crystal & symmetry & case & functional & remark & substitution energy [eV] \\
\hline
Pt-Cu-Al compound Pt$_{3}$CuAl$_{8}$ & C2/m & Pb$_{\mathrm{Pt}}$ (site 2 of 2), on 1 of 9 sublattice sites & PBEsol & doubtful & 3.32 \\
lanthanum ruthenium nitride (La$_{2}$RuN$_{3}$) & Immm & O$_{\mathrm{N}}$ (next to 2 Ru), on 1 of 15 sublattice sites & HSE06 & doubtful: the run may have ended in a false, metastable or unconverged electronic or spin state & -3.32 \\
Mg2CuGa8 & Cmmm & Si substituting for Ga (site 1 of 3), 1 in 24 & N12 & doubtful: it includes the strain energy of another functional's geometry & 0.51 \\
Ca3Zn2Ga9 & C2/m & In substituting for Ga (12-fold site), 1 in 18 & HSE06 & doubtful: it includes the strain energy of another functional's geometry & -0.03 \\
titanium gallium aluminum germanide (Ti$_{4}$Ga$_{2}$AlGe$_{5}$) & C2 & Nb$_{\mathrm{Ti}}$ (12-fold site), on 1 of 16 sublattice sites & r2SCAN & - & 0.18 \\
Sc$_{4}$CuC$_{2}$Sb & P-6m2 & Pb$_{\mathrm{Sb}}$, on 1 of 4 sublattice sites & r²SCAN+rVV10 & doubtful: the cells may differ in a second way, such as a distortion that only some of them made, so their differences needn't come from the stated change & 0.38 \\
ruthenium boride (Ru$_{2}$B$_{3}$) & P6$_{3}$/mmc & N$_{\mathrm{B}}$ (6-fold site), on 1 of 24 sublattice sites & HSE06 & - & 3.09 \\
TiCu2 & P6/mmm & Nb substituting for Ti, 1 in 9 & vdW-DF3-opt1 & - & 0.23 \\
Ta$_{3}$WS$_{7}$Se & Cm & N$_{\mathrm{S}}$ (site 6 of 7), on 1 of 21 sublattice sites & r2SCAN & doubtful: it includes the strain energy of another functional's geometry & 1.30 \\
zincblende BeS & - & C$_{\mathrm{Be}}$, on 1 of 27 sublattice sites & HSE06 & doubtful: it includes the strain energy of another functional's geometry & 7.84 \\
titanium molybdenum germanide (TiMo$_{2}$Ge$_{6}$) & C222 & Al$_{\mathrm{Ge}}$ (next to 5 Ge, 2 Mo and 3 Ti), on 1 of 24 sublattice sites & r2SCAN & - & -0.59 \\
Ga$_{4}$Al$_{2}$AsSb$_{5}$ & P3m1 & Sn$_{\mathrm{Sb}}$ (site 3 of 5), on 1 of 20 sublattice sites & SCAN+rVV10 & doubtful: it includes the strain energy of another functional's geometry & 0.94 \\